PBEsol on r2SCAN+rVV10 geometries predicts that a free-standing (112) slab of tetragonal (P42/nmc) HfO$_2$ with 8 cation layers (indexed on a 3.6 × 3.6 × 5.2 Å cell, 1×2 cell, bare) (remark: not checked against measurements) has an E(parent bulk) − E(monoclinic P21/c bulk) of 134.8 meV per cation.
PBEsol on r2SCAN+rVV10 geometries predicts that a slab model of the orthorhombic Pca21 ZrO$_2$ (001) surface (free-standing, 2 cation layers) (polar axis c, with 1 × (F⁻ added on the positive face and O replaced by F on the negative face) per 27 Å² cell, faces named by its polarization as cut) (remark: not checked against measurements) has an E(parent bulk) − E(monoclinic P21/c bulk) of 52.3 meV per cation.